Calculated properties

Sr2LaTaO6 in P21/c, monoclinic, neutral Ta_La, 40-site supercell, all Δμ = 0 relative to the elemental phases / SevenNet-l3i5 (machine-learned potential) / formation energy E_f: 3.54 eV
Zn6SeTe5 in Pm, monoclinic, neutral v_Zn (site 1 of 6), 24-site supercell, all Δμ = 0 relative to the elemental phases / PET-OMAD-S+D3(BJ) (machine-learned potential) / formation energy E_f: 2.19 eV
Zr4SnC2Sb(11-20) in P-6m2, hexagonal, 8.4 Å thick / r2SCAN meta-GGA / surface formation energy: 1.77 J m-2
PdPtSn in P31m, neutral C interstitial, 27-atom cell, from the pure elements / DFT (PBEsol) / formation energy E_f: 3.21 eV
CaIn2Bi2 in P63/mmc, Ta substituting for Ca, 1 in 6 / DFT (PBEsol) (remark: doubtful: the moment doesn't fit the electron count, so bands are partly filled on this k-mesh) / total spin moment per cell: 1.182 μ_B / maximum spin magnetic moment on a single atom: 0.531 μ_B
La2Zn3AlGe4 in C222, orthorhombic, Ni_Ge (site 1 of 3), 1 in every 12 substituted / DFT-LDA / DOS within ~0.4 eV of EF: 0.366 states/eV per atom
PtCu2Al in P4/mmm, tetragonal, neutral Cu_Pt, 32-site supercell / rMS-RPBEl / DOS within ~0.4 eV of EF: 0.364 states/eV per atom
W3SnS7Se in P3m1, trigonal, neutral F_i, 36-site supercell, all Δμ = 0 relative to the elemental phases / rVV10 / formation energy E_f: 0.61 eV